Calculated properties

formula, space group, system, functional, remark, result, experimental value
tetragonal BiNaSe2, P4/mmm, -, r2SCAN, -, theoretical density 6.268 g/cm^3; mean NN distance 2.887 Å; lattice parameter along the a axis 4.230 Å; c-axis length 5.774 Å; average of the 6 shortest interatomic distances from the Se site 2.956 Å, "BiNaSe2 (NaCl type, disordered cations, Fm-3m): density = 6.4 g/cm³ (powder, pycnometer)"
tetragonal BrPb2Sb, P4/mmm, -, PBE, -, theoretical density 7.561 g/cm^3; mean NN distance 3.179 Å; lattice parameter along the a axis 4.613 Å; c-axis length 6.359 Å; average of the 6 shortest interatomic distances from the Br site 3.234 Å, -
monoclinic GeIrNiSi, Pm, -, PBEsol, -, theoretical density 10.69 g/cm^3; mean NN distance 2.351 Å; lattice parameter along the a axis 5.417 Å; b 3.375 Å; c-axis length 5.975 Å; angle β between the conventional lattice vectors a and c 90.06 degrees, -
rhombohedral AgLiO6Sb2, R32, -, PBEsol, -, theoretical density 6.644 g/cm^3; mean NN distance 2.029 Å; lattice parameter along the a axis 5.392 Å; c-axis length 13.53 Å; average of the 6 shortest interatomic distances from the Sb site 2.008 Å, -
LiAgSe, P4/nmm, -, PBEsol, -, theoretical density 6.213 g/cm^3; mean NN distance 2.595 Å; lattice parameter along the a axis 3.983 Å; c-axis length 6.531 Å; average of the 9 shortest interatomic distances from the Se site 2.717 Å, -
orthorhombic In5Th3, Cmcm, -, r2SCAN, -, theoretical density 9.492 g/cm^3; mean NN distance 3.094 Å; lattice parameter along the a axis 10.30 Å; b 8.288 Å; c-axis length 10.41 Å; mean first-shell distance at the In site 3.291 Å, -
rocksalt scandium arsenide, Fm-3m, (001) in-plane biaxial strain of -2%, PBE, -, theoretical density 4.981 g/cm^3; mean NN distance 2.689 Å; shortest center-to-vertex distance in the As coordination polyhedron 2.689 Å; d_max from As to its first coordination shell 2.763 Å; lattice strain Δd/d0 of the (001) planes 0.693 %, -
FeZnTe2, R3m, -, PBEsol, not the ground state, theoretical density 5.838 g/cm^3; mean NN distance 2.573 Å; lattice parameter along the a axis 4.219 Å; c-axis length 20.84 Å; average of the 4 shortest interatomic distances from the Fe site 2.561 Å, -
trigonal SSeW, P3m1, -, PBE+D3(BJ), -, theoretical density 8.780 g/cm^3; mean NN distance 2.462 Å; lattice parameter along the a axis 3.215 Å; c-axis length 24.92 Å; average of the 6 shortest interatomic distances from the W site 2.472 Å, -
tetragonal O5SnW, I4mm, -, PBE, -, theoretical density 4.746 g/cm^3; mean NN distance 1.872 Å; lattice parameter along the a axis 5.342 Å; c-axis length 9.378 Å; average of the 5 shortest interatomic distances from the Sn site 2.006 Å, -
rhombohedral BiGaIn2O6, R3, -, PBEsol, -, theoretical density 7.978 g/cm^3; mean NN distance 2.075 Å; lattice parameter along the a axis 5.512 Å; c-axis length 14.34 Å; average of the 6 shortest interatomic distances from the Bi site 2.371 Å, -
AgAsO2, P4mm, -, PBE+D3(BJ), -, theoretical density 6.804 g/cm^3; mean NN distance 2.092 Å; lattice parameter along the a axis 3.653 Å; c-axis length 3.928 Å; average of the 4 shortest interatomic distances from the As site 1.989 Å, -